Compound & Symmetry & Case & Theory & Remark & Result \\
\hline
gamma-CsPbCl$_{3}$ & - & wavelength: 430, thickness: 500, diameter: 20, bias: 1.2, gap: HSE06, bands: semilocal & AMSET (on r2SCAN's bands) & - & mobility of electrons in the photodiode 25.2 cm²/(V s); mobility of holes in the photodiode 28.3 cm²/(V s) \\
MgNiP$_{2}$O$_{7}$ & C2, monoclinic & - & r2SCAN+U & - & formation energy -2.48 eV/atom \\
Y$_{2}$HPO$_{2}$ & Cmcm, orthorhombic & - & r2SCAN+D4 & - & volume 14.5 Å³/atom \\
CdGaSbS & Pmn2$_{1}$, orthorhombic & temperature: 900, bands: hse06, carriers: electrons, doping: 19 & AMSET without the carriers' screening of phonons (r2SCAN's bands fitted to HSE06's, with spin-orbit coupling) & - & mobility of electrons at 900 K by AMSET 202 cm²/(V s); mobility of electrons at 900 K by AMSET along the second-best axis 210 cm²/(V s); share of polar phonons in the pure crystal's scattering of electrons at 900 K 94 %; rate at which polar phonons scatter electrons in the pure crystal at 900 K 59.5 per ps; mobility with 10¹⁹ electrons per cm³ at 900 K by AMSET 141 cm²/(V s); conductivity with 10¹⁹ electrons per cm³ at 900 K by AMSET 225 S/cm \\
SmHgW2O8 & P-1 & - & hybrid DFT (HSE06) & 4f levels left out & calculated least direct gap 3.99 eV; calculated band gap with spin-orbit coupling 3.91 eV \\
ReRuP (rhenium ruthenium phosphide) & Pnma, orthorhombic & - & DFT (r2SCAN) & - & shear modulus 143 GPa; Young's modulus 370 GPa \\
Cs2GeCl2F2 & Fmm2 & - & DFT (r2SCAN) & - & electronic permittivity by r2SCAN 2.72 \\
MgHg$_{2}$CdTe$_{4}$ (magnesium mercury cadmium telluride) & I$\bar{4}$2m, tetragonal & - & phonons at Γ and the response to a field (r2SCAN+rVV10) & - & static permittivity, as AMSET was given it 14.7; polar phonon's effective energy 12 meV \\